- SrIr2O6 (space group P-31m), Rh substituting for Ir, 1 in 6: r²SCAN (remark: doubtful) a 5.287 Å, unit-cell parameter c 5.224 Å, mean distance between the dopant and its 6 nearest neighbours 1.978 Å, relative change in volume per atom -0.243 %